trigonal ordered ZrS0.5Se0.5Te in No. 156, 1 GPa by r2SCAN -> density of states within about 0.2 eV of the Fermi energy 0.141 states/eV per atom
triclinic TeS in No. 1, under biaxial strain of -3% in the (001) plane, other dimensions fixed by PBEsol (remark: without LO-TO splitting) -> highest phonon wavenumber at q = 0 (without LO–TO splitting) 376 cm⁻¹
tetragonal TiAu4Al3 in No. 123 by PBEsol -> K_0 148 GPa
orthorhombic Au3Cu5 in No. 65, 12 GPa by HSE06 -> theoretical bandgap energy 0.0 eV